First-principles data

When initially bare wurtzite ZnO(10-10), after replacing 6.0 O per nm² by 2 F each (1.34 nm² cell) is calculated with RPBE//r2SCAN+rVV10, the shift of the vacuum level from the unmodified surface, relative to the potential deep in the slab is 1.31 eV.
We ran r2SCAN+rVV10 on Ge(111), with one H on each top Ge atom, after replacing 4.8 H per nm² by I (1.25 nm² cell) (remark: this method missed its lab check on level shifts) and found that its shift of the vacuum level from the unmodified surface, relative to the potential deep in the slab is 0.76 eV.
We ran rev-vdW-DF2//r2SCAN+rVV10 on OH-terminated a-InGaZnO4 (rearranged) after substitution of Cl for 5.2 OH per nm² (lateral cell area of 1.16 nm²) (remark: a rebuilt layer, which a real surface needn't reach; one patch of a glass that a learned potential made) and found that its shift of the vacuum level from the unmodified surface, relative to the potential deep in the slab is 1.00 eV.
We ran HSE06//r2SCAN+rVV10 on initially clean monoclinic HfO2(-111) with 5.3 O per nm² each replaced by 2 Br (lateral cell area of 1.31 nm²) (remark: a rebuilt layer, which a real surface needn't reach) and found that its shift of the vacuum level from the unmodified surface, relative to the potential deep in the slab is 1.62 eV.
We ran r2SCAN+rVV10 on hydroxylated monoclinic ZrO2(-111) with 4.5×10¹⁴ bridging OH/cm², after adsorbing 6.0×10¹⁴ HCl/cm² (lateral cell area of 1.33 nm²) (remark: a rebuilt layer, which a real surface needn't reach) and found that its shift of the vacuum level from the unmodified surface, relative to the potential deep in the slab is 1.67 eV.
When α-cristobalite SiO2(101) with 4.9 F per nm², after adsorbing 4.9 HF per nm² (1.63 nm² cell) is calculated with HSE06//r2SCAN+rVV10 (remark: a rebuilt layer, which a real surface needn't reach), the shift of the vacuum level from the unmodified surface, relative to the potential deep in the slab is -0.43 eV.
When Br-substituted rutile TiO2(110) (initially bare, 0.9 O/nm² replaced, 2 Br per O) (lateral cell area of 1.15 nm²) is calculated with RPBE//r2SCAN+rVV10 (remark: a rebuilt layer, which a real surface needn't reach; sensitive to the slab's thickness), the shift of the vacuum level from the unmodified surface, relative to the potential deep in the slab is 0.40 eV.
We ran rev-vdW-DF2//r2SCAN+rVV10 on the initially bare (0001) surface of α-Al2O3 after O → 2 Cl exchange at 2.9 O sites per nm² (lateral cell area of 1.37 nm²) and found that its shift of the vacuum level from the unmodified surface, relative to the potential deep in the slab is 2.49 eV.
When Cl-substituted rutile SnO2(110) (initially bare, 1.6 O/nm² replaced, 2 Cl per O) (lateral cell area of 1.29 nm²) is calculated with HSE06//r2SCAN+rVV10 (remark: sensitive to the slab's thickness), the shift of the vacuum level from the unmodified surface, relative to the potential deep in the slab is 0.27 eV.
We ran RPBE//r2SCAN+rVV10 on HF/β-Si3N4(10-10) (6.8 molecules nm⁻² adsorbed on the clean surface) (lateral cell area of 1.32 nm²) (remark: a rebuilt layer, which a real surface needn't reach) and found that its shift of the vacuum level from the unmodified surface, relative to the potential deep in the slab is -0.56 eV.
We ran r2SCAN+rVV10 on initially bare bixbyite In2O3(111), after replacing 6.8 O per nm² by 2 F each (1.78 nm² cell) (remark: a rebuilt layer, which a real surface needn't reach) and found that its shift of the vacuum level from the unmodified surface, relative to the potential deep in the slab is 0.81 eV.
When the (2×1)-reconstructed Si0.5Ge0.5(100) surface with every dimer atom capped by a single H, after adsorbing 0.8 × 10¹⁴ O atoms/cm² (lateral cell area of 1.23 nm²) is calculated with r2SCAN+rVV10 (remark: a rebuilt layer, which a real surface needn't reach; one random arrangement of the alloy; this method missed its lab check on level shifts), the shift of the vacuum level from the unmodified surface, relative to the potential deep in the slab is 0.04 eV.